Computed values

Crystal; Case; Method; Remark; Isotropic ¹¹⁵In hyperfine coupling [MHz]; Principal ¹¹⁵In hyperfine value (smallest in size) [MHz]; Principal ¹¹⁵In hyperfine value (middle in size) [MHz]; Principal ¹¹⁵In hyperfine value (largest in size) [MHz]
amorphous InGaZnO4 with a low mass density of 5.53 g cm⁻³; "In atom (neighbours O at 2.07, 2.12, 2.16, 2.51 and 2.55 Å; nearest metal In at 3.14 Å; 2.01 Å from the defect) with the most spin in its sphere at an O vacancy (charge +1; the missing O was bonded to 3 In; nearest metals In at 1.9 Å, In at 2.0 Å, In at 2.6 Å, Ga at 2.9 Å and In at 3.1 Å)"; HSE06 on r2SCAN geometries; "not checked against measurements; a learned potential made the glass; this method's Ga and In couplings were 30 to 70% too small in two measured radicals; the isotropic part lacks core polarization; this form is never the stable one in HSE06"; 2487; 2414; 2416; 2632